Cu(111) (clean surface), reaction C4H10N* + H2O → BuNH2 + OH* at a full inhibitor layer of butylamine (bound by BuNH2 → C4H10N* + ½ H2; 6.1 per nm²), 10 Pa gas pressure, 1.48 nm² cell | transition-state theory on r2SCAN+rVV10 (remark: this method missed its lab check on layers' densities and losses; an unconfirmed saddle; with estimated vibrations) | log10 of the reverse rate constant in s⁻¹ at 250 °C: 9.1 | lg of the reactive collision probability at the surface at 250 °C: -5.0
gaseous NS⁻, triplet, anion of: nitrogen monosulfide | B2GP-PLYP-D3(BJ)//ωB97X-D3(BJ) (remark: the singlet is spin-contaminated, so the true gap is probably about twice this) | singlet energy relative to the triplet (without ZPE): 0.33 eV
β-Si₃N₄(0001) with surface group densities of 6.0 nm⁻² (OH) and 6.0 nm⁻² (NH), reaction N-H* + hexyne → N-(hexyne·H)* (hexyne = 3-hexyne), surface cell area 1.50 nm² | rev-vdW-DF2//r2SCAN+rVV10 (remark: r2SCAN+rVV10 missed its lab check on barriers; a higher saddle may lie on the way; an unconfirmed saddle; the slab has a lower form) | activation barrier relative to the adsorbed state: 3.73 eV | TS energy relative to separated reactants: 3.16 eV
Ga-Sb bond breaking by acid hydrolysis (H₃O⁺, aqueous) in the GaCl₂(H₂O)-SbH₂ cluster model of GaSb, extra explicit H2O: 3, etchant: 1 mol/L, reaction type: hydrolysis | PBE0-D3(BJ)/SMD//B3LYP-D4 (remark: this method missed its lab check; includes the metal's uptake of water; the metal may hold too few waters) | G_rel of the reactant complex (RC) at 25 °C, with the infinitely separated reactants set to zero: 18.0 kJ/mol | Gibbs energy of the first transition state relative to the separated reactants (2 H transfers, 25 °C): 78.0 kJ/mol | ΔG of INT relative to isolated reactants at 25 °C (bond uncleaved, no new non-water ligand on the metal): 53.9 kJ/mol | ΔG of TS2 vs. separated reactants (Ga–Sb cleavage, 25 °C): 77.7 kJ/mol | relative free energy of the product complex (PC) at 25 °C, with the sum of the isolated reactants set to zero: 33.2 kJ/mol
product complex of the gas-phase protolysis Mo(CH2CHCH2)Cp(CO)2 + HCOOH → Mo(CH2CHCH2)(HCOO)(CO)2 + CpH, spin singlet | ωB97X-D3(BJ) | Mo–C separation for the bond that undergoes scission in the reaction: 2.23 Å | Mo-C Mayer bond order (bond broken by the reaction): 2.56 | H–O separation for the bond that undergoes scission in the reaction: 2.27 Å | H-O Mayer bond order (bond broken by the reaction): 0.00 | r(Mo–O) for the bond made in the reaction: 2.19 Å | molybdenum-oxygen bond order from Mayer analysis for the bond that the reaction forms: 0.53
germanium-doped Hf₀.₅Zr₀.₅O₂, monoclinic P21/c polymorph, 6.25% cation-site doping, epitaxial constraint: polar phase (111), biaxial strain -2%, orientation of lowest energy for this phase, 1 SQS, Hf₁₅Zr₁₅Ge₂O₆₄ | DFT-PBEsol (remark: not checked against measurements; the monoclinic phase is strongly distorted) | orientationally averaged static dielectric constant, clamped cell: 21.5 | static permittivity normal to the film at fixed strain, with its long axis at about 55° to the film's normal, its twofold axis at about 55° to the film's normal and the normal within its acute angle: 20.7 | one third of the trace of the optical dielectric tensor: 5.10 | minimum principal static dielectric constant (clamped, constant strain): 16.3 | intermediate principal static κ at fixed strain: 21.5 | maximum principal value of the clamped static dielectric tensor (constant strain): 26.8
amorphous multicomponent oxide with In, Ga and Zn cations in a mole ratio of 10:1:1, In atom (bonded to 5 O; 3.39 Å from the defect) at interstitial H (charge +1; as a hydroxyl; nearest metals In at 2.5 Å, In at 2.7 Å, Ga at 2.7 Å, In at 2.8 Å and In at 2.9 Å) | DFT (r2SCAN) (remark: such values missed their lab check, which had only other elements; a learned potential made the glass; includes a lasting rearrangement of the glass) | ¹¹⁵In quadrupole coupling C_Q (eQV_zz/h): 188 MHz | electric-field-gradient (EFG) asymmetry η: 0.47
the reaction TiCpCl3* + SiH3* → TiCpCl2* + SiH3Cl* on Si-terminated TiSi(210) (axes b < c < a) | optB88-vdW//rev-vdW-DF2 (remark: this method puts whole depositions too far uphill) | ΔE of reaction with adsorbates at infinite separation: -0.18 eV
palladium (Fm3̄m), shear displacement of 1/6[112̄] across the (111) slip plane, in-plane biaxial strain of +2% (positive = tensile) | DFT (r2SCAN) | magnitude of the slip vector: 1.628 Å
amorphous Ga-Zn oxide (Ga:Zn = 5:1), Ga atom (neighbours O at 1.81, 1.84, 1.85 and 1.86 Å; nearest metal Ga at 2.82 Å; 2.36 Å from the defect) at an O vacancy holding two H (charge +1; as two H on metals; the missing O was bonded to 2 Ga and 2 Zn; nearest metals Ga at 2.0 Å, Zn at 2.0 Å, Zn at 2.3 Å, Ga at 2.4 Å and Ga at 3.3 Å) | HSE06 on r2SCAN geometries (remark: a learned potential made the glass; this method's Ga and In couplings were 30 to 70% too small in two measured radicals; the isotropic part lacks core polarization; this form is never the stable one in HSE06) | Fermi contact term of the ⁶⁹Ga nucleus: -24.3 MHz | ⁶⁹Ga principal HFCC (smallest in magnitude): -21.7 MHz | ⁶⁹Ga hyperfine tensor eigenvalue of second-largest magnitude: -25.3 MHz | largest-magnitude principal value of the ⁶⁹Ga hyperfine tensor: -26.1 MHz
amorphous phase of InGaZnO₄ (3 K/ps quench), O atom (neighbours Ga at 1.87 Å (which has 4 O), Zn at 2.12 Å (5 O), In at 2.19 Å (5 O), In at 2.33 Å (5 O); 2.49 Å from the defect) at interstitial H (charge -1; as H on metal; nearest metals In at 1.9 Å, In at 2.0 Å, Ga at 2.7 Å, Ga at 2.8 Å and Zn at 3.0 Å) | HSE06 ΔSCF on r2SCAN geometries (remark: not checked against measurements; a learned potential made the glass; usually not the lowest form at this charge; without the cell's charged background, about 0.2 eV higher per unit of positive charge) | O 1s BE shift vs. mean O BE of the defect-free film: -0.19 eV
isolated system of one neutral scandium atom and one neutral manganese atom, lowest electronic state found, head-on collision, vs. center-of-mass energy | scalar-relativistic LDA (remark: not checked against measurements) | r_min at 1 eV: 1.426 Å | r_min at 3 eV: 1.369 Å | r_min at 10 eV: 1.250 Å | r_min at 30 eV: 1.092 Å | r_min at 100 eV: 0.878 Å | r_min at 300 eV: 0.688 Å
hydroxylated α-Al₂O₃(0001) with a bridging OH density of 15.3 nm⁻², gain peak (mostly the O-H stretch of hydrogen-bonded OH bonded to two Al; the higher in wavenumber of 2 such) in the infrared difference spectrum (after less before, reacting groups only, field normal to the surface, 20 cm-1 line width) of the step O-H* + O-MoF5* → (O)2MoF4* + HF (earlier: MoF6 binds at O-H and loses F as HF), 1.4 nm² surface cell | r2SCAN+rVV10 (remark: not checked against measurements; the product may have lower forms) | IR intensity gain per cell, expressed as a single line of equal peak height: 34 km/mol
the gas-phase dissociation GaMe2(NMe3)⁻ → GaMe2⁻ + NMe3 | ωB97M-V//ωB97X-D3(BJ) (remark: not checked against measurements) | dissociation energy at 0 K: 0.22 eV
tungsten disilicide, (3 2 1̄) free surface, C11b structure, unreconstructed, vicinal to (110), lowest-energy edge termination in PBEsol at midway chemical potentials, whose least coordinated atom is Si with 5 neighbours, stoichiometric | DFT-PBEsol (remark: not checked against measurements) | work function: 4.52 eV
non-crystalline SiO₂ bearing 4.1 fluorine atoms per nm², etch step (*O)SiF3 + HF(g) + HF(g) → *OH + HF(g) + SiF4(g) (HF breaking the last Si-O back bond, with a second HF as the proton's relay; once the site has reacted with 1 HF), Si site, reactant r(Si-F) = 1.56, 1.57, 1.57 Å and r(Si-O) = 1.61 Å, rupture of the 1.61 Å bond, A_cell = 1.45 nm² | transition-state theory on HSE06-D3(BJ)//r2SCAN+rVV10 (remark: r2SCAN+rVV10 missed its lab check on barriers; one patch of a glass that a learned potential made; one site of one small amorphous model; the surface is metastable, as it has a lower form) | log10(k/s⁻¹) for barrier crossing from the adsorbed state at 25 °C: -0.8 | log10(k/s⁻¹) for barrier crossing from the adsorbed state at 250 °C: 4.3 | log10(k/s⁻¹) for barrier crossing from the adsorbed state at 600 °C: 6.9